Simulation summary

Crystal & Method & Remark & Result \\
\hline
isolated Mn adatom at the A step of stepped Ti(0001) (square microfacet) & RPBE & the same calculation in r2SCAN+rVV10 missed its lab check on barriers; the adatom is metastable, as it's lower once it enters or rearranges the surface; it may sink or react before it hops; the saddle is unconfirmed; functionals disagree on its spin & energy barrier for adatom hops across the upper terrace 0.043 eV; saddle-point energy for hopping down the step relative to the terrace-diffusion saddle point 0.394 eV; step-edge (Ehrlich–Schwoebel) barrier for interlayer exchange, descent saddle minus terrace saddle 0.366 eV \\
a single Co adatom at an A step (with a square microfacet) of Ru(0001) & RPBE & the same calculation in r2SCAN+rVV10 missed its lab check on barriers & energy barrier for adatom hops across the upper terrace 0.270 eV; hopping activation energy along the base of the step 0.765 eV; E_a for step descent by hopping (initial state at the upper step edge) 0.542 eV; saddle-point energy for hopping down the step relative to the terrace-diffusion saddle point 0.411 eV; energy barrier for an adatom at the upper step edge to descend by exchange with a step-edge atom 0.655 eV; step-edge (Ehrlich–Schwoebel) barrier for interlayer exchange, descent saddle minus terrace saddle 0.525 eV \\
a single Sn adatom at a close-packed step of Ir(100) & PBEsol & the same calculation in r2SCAN+rVV10 missed its lab check on barriers & energy barrier for adatom hops across the upper terrace 0.765 eV; hopping activation energy along the base of the step 0.549 eV; E_a for step descent by hopping (initial state at the upper step edge) 1.076 eV; saddle-point energy for hopping down the step relative to the terrace-diffusion saddle point 0.331 eV \\
a single Ta adatom at a B step (with a triangular microfacet) of Al(111) & RPBE & the same calculation in r2SCAN+rVV10 missed its lab check on barriers; the adatom is metastable, as it's lower once it enters or rearranges the surface; it may sink or react before it hops & energy barrier for adatom hops across the upper terrace 0.170 eV \\
isolated Mn adatom at the A step of stepped Zn(0001) (square microfacet) & r2SCAN+rVV10 & this method missed its lab check on barriers; the adatom is metastable, as it's lower once it enters or rearranges the surface & energy barrier for adatom hops across the upper terrace 0.081 eV; hopping activation energy along the base of the step 0.117 eV; E_a for step descent by hopping (initial state at the upper step edge) 0.138 eV; saddle-point energy for hopping down the step relative to the terrace-diffusion saddle point 0.057 eV; energy barrier for an adatom at the upper step edge to descend by exchange with a step-edge atom 0.081 eV; step-edge (Ehrlich–Schwoebel) barrier for interlayer exchange, descent saddle minus terrace saddle 0.000 eV \\
isolated Sb adatom at the A step of stepped Co(0001) (square microfacet) & RPBE & the same calculation in r2SCAN+rVV10 missed its lab check on barriers & energy barrier for adatom hops across the upper terrace 0.064 eV; hopping activation energy along the base of the step 0.338 eV; E_a for step descent by hopping (initial state at the upper step edge) 0.557 eV; saddle-point energy for hopping down the step relative to the terrace-diffusion saddle point 0.485 eV; energy barrier for an adatom at the upper step edge to descend by exchange with a step-edge atom 0.388 eV; step-edge (Ehrlich–Schwoebel) barrier for interlayer exchange, descent saddle minus terrace saddle 0.316 eV \\
isolated Fe adatom at the A step of stepped Rh(111) (square microfacet) & r2SCAN+rVV10 & this method missed its lab check on barriers; the slab's magnetism may be an artefact & energy barrier for adatom hops across the upper terrace 0.197 eV; hopping activation energy along the base of the step 0.525 eV; E_a for step descent by hopping (initial state at the upper step edge) 0.554 eV; saddle-point energy for hopping down the step relative to the terrace-diffusion saddle point 0.567 eV; energy barrier for an adatom at the upper step edge to descend by exchange with a step-edge atom 0.436 eV; step-edge (Ehrlich–Schwoebel) barrier for interlayer exchange, descent saddle minus terrace saddle 0.449 eV \\
individual Nb adatom at the Pt(111) B-step with triangular microfacets & PBEsol & the same calculation in r2SCAN+rVV10 missed its lab check on barriers; the adatom is metastable, as it's lower once it enters or rearranges the surface & energy barrier for adatom hops across the upper terrace 0.207 eV; hopping activation energy along the base of the step 0.667 eV; E_a for step descent by hopping (initial state at the upper step edge) 0.881 eV; saddle-point energy for hopping down the step relative to the terrace-diffusion saddle point 0.899 eV; energy barrier for an adatom at the upper step edge to descend by exchange with a step-edge atom 0.088 eV; step-edge (Ehrlich–Schwoebel) barrier for interlayer exchange, descent saddle minus terrace saddle 0.105 eV \\
single Sb adatom at a densely packed step edge of Ag(100) & RPBE & the same calculation in r2SCAN+rVV10 missed its lab check on barriers & energy barrier for adatom hops across the upper terrace 0.737 eV; hopping activation energy along the base of the step 0.346 eV; E_a for step descent by hopping (initial state at the upper step edge) 1.046 eV; saddle-point energy for hopping down the step relative to the terrace-diffusion saddle point 0.300 eV; energy barrier for an adatom at the upper step edge to descend by exchange with a step-edge atom 0.482 eV; step-edge (Ehrlich–Schwoebel) barrier for interlayer exchange, descent saddle minus terrace saddle -0.264 eV \\
single Bi adatom at a densely packed step edge of Au(100) & r2SCAN+rVV10 & this method missed its lab check on barriers & energy barrier for adatom hops across the upper terrace 0.826 eV; hopping activation energy along the base of the step 0.395 eV; E_a for step descent by hopping (initial state at the upper step edge) 1.103 eV; saddle-point energy for hopping down the step relative to the terrace-diffusion saddle point 0.216 eV; energy barrier for an adatom at the upper step edge to descend by exchange with a step-edge atom 0.833 eV; step-edge (Ehrlich–Schwoebel) barrier for interlayer exchange, descent saddle minus terrace saddle -0.054 eV \\
single Pd adatom at a densely packed step edge of Nb(110) & r2SCAN+rVV10 & this method missed its lab check on barriers; the program warned about an electronic state; the slab's magnetism may be an artefact & energy barrier for adatom hops across the upper terrace 0.451 eV; hopping activation energy along the base of the step 0.447 eV; E_a for step descent by hopping (initial state at the upper step edge) 1.026 eV; saddle-point energy for hopping down the step relative to the terrace-diffusion saddle point 0.751 eV; energy barrier for an adatom at the upper step edge to descend by exchange with a step-edge atom 0.764 eV; step-edge (Ehrlich–Schwoebel) barrier for interlayer exchange, descent saddle minus terrace saddle 0.488 eV \\
Mg/Mg(0001), single adatom at a B-type step & PBEsol & the same calculation in r2SCAN+rVV10 missed its lab check on barriers & energy barrier for adatom hops across the upper terrace 0.011 eV; hopping activation energy along the base of the step 0.145 eV; E_a for step descent by hopping (initial state at the upper step edge) 0.131 eV; saddle-point energy for hopping down the step relative to the terrace-diffusion saddle point 0.120 eV; energy barrier for an adatom at the upper step edge to descend by exchange with a step-edge atom 0.006 eV; step-edge (Ehrlich–Schwoebel) barrier for interlayer exchange, descent saddle minus terrace saddle -0.005 eV \\